PBEsol predicts that Al4MoTi in C2/m has a minimum atomic pair distance r_min of 2.615 Å.